Simulation summary

## the reaction Ir(CH2CHCH2)(CO)3* + O* → Ir(CH2CCH2)(CO)3* + OH* on Ir(111)
harmonic transition-state theory on optB88-vdW//rev-vdW-DF2 results
remark: the same calculation in rev-vdW-DF2 missed its lab check on barriers; the barrier may be far too high, as the path may not begin at the reactant's lowest pose
log10 of the reverse rate constant in s⁻¹ at 300 °C, per site at unit coverages: -0.3

## gas-phase reaction Ru(PhEt)(dmbd) → Ru(dmbd) + PhEt, PhEt: ethylbenzene, dmbd: 2,3-dimethylbutadiene
ωB97M-V//PBE0-D3(BJ) results
remark: not checked against measurements; unsure, as CCSD(T) disagrees
enthalpy of bond dissociation at 298 K: 305.1 kJ mol⁻¹
G(products) − G(reactants) at 298 K and 1 bar: 243 kJ mol⁻¹
G(products) − G(reactants) at 500 K and 1 bar: 199 kJ mol⁻¹
G(products) − G(reactants) at 700 K and 1 bar: 157 kJ mol⁻¹

## rutile stannic oxide, oxygen-site carbon
DFT (r2SCAN) results
remark: this charge state isn't settled
shortest C–O bond length, q = +6: 1.27 Å
distance of the C atom from the lattice site, charge +6: 1.96 Å
shortest C–O bond length, q = +4: 1.30 Å
distance of the C atom from the lattice site, charge +4: 2.98 Å
shortest C–O bond length, q = +3: 1.29 Å
distance of the C atom from the lattice site, charge +3: 3.02 Å

## O vacancy near the interface of monoclinic HfO2(001) on amorphous SiO2, 6.0 Å into the amorphous SiO2 from interface 1, total charge +1, reaction: Si-H-Si → Si-Si + H on a nearby anion
hybrid DFT (HSE06) results
remark: one path at one site in one model; not checked against measurements
activation energy of the forward reaction: 2.00 eV
reverse activation energy: 1.43 eV
energy of the final state relative to the initial state: 0.57 eV

## diamond cubic elemental silicon in No. 227, substitutional zinc atom neighboring hydrogen in an interstitial position, charge 0, spin 1/2, about C1 symmetry, nucleus: Si with 4 Si at 2.36 to 2.37 Å, 6.01 Å from the atom with the most spin
hybrid DFT (HSE06) results
remark: probably depends on the cell's size; the isotropic part lacks core polarization
²⁹Si principal hyperfine coupling constant (smallest in magnitude): -0.08 MHz
middle principal silicon-29 HFC value by magnitude: 0.70 MHz
largest-magnitude principal component of A(²⁹Si): -13.8 MHz

## CoSi (cobalt monosilicide) in No. 198, silicon-site carbon
RPBE + defect scattering theory results
remark: not checked against measurements; only the initial slope, as a whole at.% may add far less; may not be converged with the cell's size
dilute-limit defect resistivity per at.%: 74.6 μΩ cm per at.%

## OC(O)CC(O)CF2O* → CF2C(O)CC(O)O* + O* on Cu(111)
harmonic transition-state theory on optB88-vdW//rev-vdW-DF2 results
remark: the same calculation in rev-vdW-DF2 missed its lab check on barriers
log10 k_fwd (s⁻¹) at 200 °C: -0.7
log10 k_fwd (s⁻¹) at 300 °C: 1.7
log10 k_fwd (s⁻¹) at 400 °C: 3.4
log10 of the reverse rate constant in s⁻¹ at 300 °C, per site at unit coverages: 10.9

## β-trisilicon tetranitride, silicon-site titanium neighboring a nitrogen-site vacancy, charge +1, on the N site with 3 Si at 1.73 Å, atom: Ti with 4 N at 1.86 to 2.76 Å, part of the defect
HSE06 ΔSCF on r2SCAN geometries results
remark: such values missed their lab check, which had only other elements
ΔEB(Ti 2p) relative to Ti_Si (q = 0): 0.78 eV

## amorphous In-Ga-Zn-O (In:Ga:Zn = 1:2:1), Zn atom (bonded to 4 O; 2.92 Å from the defect) at interstitial H (charge +1; as a hydroxyl; nearest metals Ga at 2.4 Å, Ga at 2.4 Å, Zn at 2.4 Å, Ga at 2.7 Å and Zn at 2.9 Å)
DFT (r2SCAN) results
remark: such values missed their lab check; a learned potential made the glass
⁶⁷Zn NMR quadrupolar coupling parameter C_Q: -21.0 MHz
asymmetry parameter η of the electric field gradient tensor: 0.12

## gas-phase dissociative electron attachment e⁻ + Hf(NHMe)(OMe)3 → Hf(NHMe)(OMe)2⁻ + OCH3
ωB97M-V//ωB97X-D3(BJ) results
remark: not checked against measurements
0 K thermochemical threshold energy: 4.85 eV

## zinc blende gallium(III) arsenide in No. 216, hydrogen in an interstitial position neighboring hydrogen in an interstitial position, charge 0, Cs but nearly D2d symmetry, atom: one of the defect's two H, with 1 H as neighbours
DFT (r2SCAN) results
Einstein frequency along the stiffest axis (all other atoms fixed): 2951 1/cm
Einstein-oscillator wavenumber ν̃_E for one atom vibrating along its second-stiffest axis in an otherwise rigid lattice: 628 1/cm
single-atom vibrational frequency in the softest direction with all other atoms frozen: 377 1/cm

## interstitial H in amorphous In-Ga-Sn oxide (In:Ga:Sn = 4:1:1), 155-atom sample no. 1, Fermi level at the conduction band minimum, against ½H2
HISS results
remark: a learned potential made the glass; the activation energy is too high, to judge by measurements
ΔEf(min) + ΔEm(long-range) for charge state +1: 0.33 eV